Computed values

La3MgZn (Cmcm) by r²SCAN (remark: metallic, and in good metals electrons carry most of the heat) -> B/G 1.50, longitudinal sound velocity 3.41 km s⁻¹, sound velocity vT (shear mode) 2.03 km s⁻¹, mean sound speed 2.24 km s⁻¹, θ_Debye 213 K, minimum lattice thermal conductivity κ_min 0.42 W/m-K
Al₄RhCo₃ (P4/mmm, tetragonal) by r²SCAN (remark: metallic, and in good metals electrons carry most of the heat) -> B/G 1.51, longitudinal sound velocity 7.29 km s⁻¹, sound velocity vT (shear mode) 4.32 km s⁻¹, mean sound speed 4.78 km s⁻¹, θ_Debye 625 K, minimum lattice thermal conductivity κ_min 1.7 W/m-K
CrMo (Pm3̄m, cubic) by r²SCAN (remark: metallic, and in good metals electrons carry most of the heat) -> B/G 1.90, longitudinal sound velocity 6.52 km s⁻¹, sound velocity vT (shear mode) 3.63 km s⁻¹, mean sound speed 4.04 km s⁻¹, θ_Debye 503 K, minimum lattice thermal conductivity κ_min 1.3 W/m-K
Cu₂PtFe (I4̄m2, tetragonal) by r²SCAN (remark: metallic, and in good metals electrons carry most of the heat) -> B/G 3.02, longitudinal sound velocity 4.72 km s⁻¹, sound velocity vT (shear mode) 2.26 km s⁻¹, mean sound speed 2.54 km s⁻¹, θ_Debye 324 K, minimum lattice thermal conductivity κ_min 0.94 W/m-K
antifluorite Li₂S (Fm3̄m, cubic) by r²SCAN -> B/G 1.20, longitudinal sound velocity 7.35 km s⁻¹, sound velocity vT (shear mode) 4.61 km s⁻¹, mean sound speed 5.08 km s⁻¹, θ_Debye 609 K, minimum lattice thermal conductivity κ_min 1.5 W/m-K
MnLa₂Sb₄ (P4̄m2, tetragonal) by r2SCAN+rVV10 (remark: metallic, and in good metals electrons carry most of the heat) -> B/G 2.00, longitudinal sound velocity 3.87 km s⁻¹, sound velocity vT (shear mode) 2.12 km s⁻¹, mean sound speed 2.36 km s⁻¹, θ_Debye 228 K, minimum lattice thermal conductivity κ_min 0.48 W/m-K
BaRb₂P₄O₁₂ (I4̄, tetragonal) by r²SCAN -> B/G 1.24, longitudinal sound velocity 3.85 km s⁻¹, sound velocity vT (shear mode) 2.40 km s⁻¹, mean sound speed 2.65 km s⁻¹, θ_Debye 308 K, minimum lattice thermal conductivity κ_min 0.74 W/m-K
AgP₂ (P2₁/c, monoclinic) by r²SCAN -> B/G 2.45, longitudinal sound velocity 4.74 km s⁻¹, sound velocity vT (shear mode) 2.44 km s⁻¹, mean sound speed 2.73 km s⁻¹, θ_Debye 305 K, minimum lattice thermal conductivity κ_min 0.75 W/m-K